Simulation summary

Formula	Symmetry	System	Method	Remark	Result
Ga₃BN₄	Cm, no. 8	-	HSE06	-	computed band-gap energy 3.67 eV
NaYMgWO6	Pc	-	an optimally tuned hybrid (PBE-based, with a spin-orbit correction)	-	computed lowest direct band gap minus fundamental band gap from the optimally tuned hybrid 0.01 eV
Sc₁₆HfGe₁₅O₅₆	R3̄m, no. 166	-	r²SCAN	-	D_calc 5.33 g/cm^3; decomposition energy ΔEd (compound minus competing phases) 21 meV per atom; E_coh 6.09 eV atom⁻¹
Y₃MgZn₄	R3̄m, no. 166	-	r2SCAN+rVV10	-	formation energy from the elements -0.34 eV atom⁻¹
BiGeTe3	P-31m	-	vdW-DF-cx	-	D_calc 6.72 g/cm^3; decomposition energy ΔEd (compound minus competing phases) 19 meV per atom
Y₂Sc₃Rh₂	C2/c, no. 15	(100) face	r²SCAN	-	surface formation energy 1.20 J/m2
Ta₂₄B₆Te₄₇S	Pm, no. 6	no spin	r2SCAN+rVV10	-	formation energy from the elements -0.49 eV atom⁻¹
Hg₂ZnTe₂S	Cmc2₁, no. 36	-	r2SCAN+rVV10	-	formation energy from the elements -0.34 eV atom⁻¹
Y₃InO₆	R3̄, no. 148	-	r2SCAN+rVV10	-	G 61 GPa; modulus of elasticity 162 GPa
CaCo₃O(PO₄)₃	P2₁/m, no. 11	-	r2SCAN+U	-	computed minimum direct band gap 1.12 eV
Hf₇As₄	C2/m, no. 12	-	r²SCAN	the magnetic order is undecided	magnetic moment 0.05 μB/atom
TiSnO4	Cmmm	-	r²SCAN	-	separation between the self-trapped electron level and the bottom of the conduction band 1.00 eV; stabilization energy due to electron self-trapping 0.20 eV